When AgCuHgGeSe4 (Ama2) (-2.4% uniaxial strain along [100]) is calculated with r2SCAN, the longest center-to-vertex distance in the Hg coordination polyhedron is 2.715 Å and the mean lateral strain ε_lat is 1.139 %.
We ran r2SCAN on PtCuPTe2 (No. 36) and found that its lattice constant a is 3.987 Å, its unit cell dimension b is 17.34 Å, its cell length c is 6.252 Å, its crystal density is 8.375 g/cm^3, its average nearest-neighbor distance is 2.485 Å and its distance from tellurium to the closest atom in its first coordination shell is 2.489 Å.